As5Cu4U2 (#139) by PET-OMat-S (machine-learned potential) → formation energy from the elements -0.35 eV per atom
cinnabar (HgS) (P3221) by PET-OMAD-S (machine-learned potential) (remark: doubtful: it includes the strain energy of another functional's geometry) → formation energy from the elements -0.19 eV per atom; vs measured: formation enthalpy = -58.2 kJ/mol (298 K, red form)
Cu2In2Sn3 (#139) by r2SCAN → formation energy from the elements 0.19 eV per atom
6H-silicon carbide, initial symmetry P63mc, configuration 1 by r2SCAN → formation energy from the elements -0.36 eV per atom; vs measured: formation enthalpy = -65.2 kJ/mol (6H, 298 K)
BiCu6Pd2Sb (#187) by PET-OMAD-S (machine-learned potential) → formation energy from the elements 0.23 eV per atom
Ta2Ir2Zn (P4/mbm) by SCAN (remark: doubtful: it includes the strain energy of another functional's geometry) → formation energy from the elements -0.45 eV per atom
Hf4CrFe3 (P4/mmm) by PET-OMat-S (machine-learned potential) → formation energy from the elements -0.21 eV per atom
InS2Sb (#160) by HSE06 (remark: doubtful: it includes the strain energy of another functional's geometry) → formation energy from the elements -0.22 eV per atom
Ba2SrBr6 (P-62m) by AM05 (remark: doubtful: it includes the strain energy of another functional's geometry) → formation energy from the elements -2.23 eV per atom
CdHg4SeTe4 (Imm2) by PET-OMat-S (machine-learned potential) → formation energy from the elements -0.23 eV per atom
CoNb6 (I4/mmm) by SevenNet-l3i5 (machine-learned potential) → formation energy from the elements -0.03 eV per atom
K2CdSiTe4 (I-42m), I-42m order with 33% unlike pairs by r²SCAN+SOC (remark: doubtful: it includes the strain energy of another functional's geometry) → formation energy from the elements -0.67 eV per atom
InSnAs (I4mm) by PBEsol → formation energy from the elements 0.04 eV per atom
F6HfTi (#225) by PBEsol → formation energy from the elements -3.36 eV per atom
CaAs (Fm-3m) by LDA → formation energy from the elements -0.81 eV per atom
AgAu4Pd (#216) by PBEsol → formation energy from the elements 0.15 eV per atom
NbPd (#10) by BEEF-vdW (remark: doubtful: it includes the strain energy of another functional's geometry) → formation energy from the elements -0.24 eV per atom
Se4Zr5 (#87) by r2SCAN → formation energy from the elements -1.29 eV per atom
CaIrNi (#74) by optPBE-vdW → formation energy from the elements -0.46 eV per atom
Fe2TeSeS2 (Pm) by PET-OMat-S (machine-learned potential) → formation energy from the elements -0.30 eV per atom
CaF6W (#225) by MS1 (remark: doubtful: it includes the strain energy of another functional's geometry) → formation energy from the elements -2.76 eV per atom
Pd2Si2TiZr (#160) by OFR2 → formation energy from the elements -0.74 eV per atom
MoS4Sn, 2D sheet by HSE06 (remark: doubtful: it includes the strain energy of another functional's geometry) → formation energy from the elements -0.30 eV per atom
scandium(III) selenide (#62) by rev-vdW-DF2 → formation energy from the elements -1.67 eV per atom